Computed values

formula & symmetry & method & bulk modulus B [GPa] \\
\hline
ZrRh2Si2 & I4/mmm, #139 & r²SCAN & 203 \\
CaAu5Si & P4/mmm, #123 & r²SCAN & 105 \\
Re3O5Cl8 & C2, #5 & r²SCAN+rVV10 & 27 \\
IrBe2 & Pnma, #62 & GGA-PBE & 207 \\